{"compound": "monoclinic Be2Hg4TeSe5", "space_group": "Cm", "system": "-4.5% isotropic strain within the (001) plane", "method": "HSE06", "volume [Å³ per atom]": 24}
{"compound": "Ba2ZnAgN", "space_group": "P4/mmm", "method": "PBEsol", "volume [Å³ per atom]": 25}
{"compound": "TaNb3C4", "space_group": "I4/mmm", "method": "r²SCAN", "volume [Å³ per atom]": 11}
{"compound": "cubic NbRu3B", "space_group": "Pm-3m", "method": "HSE06", "volume [Å³ per atom]": 13}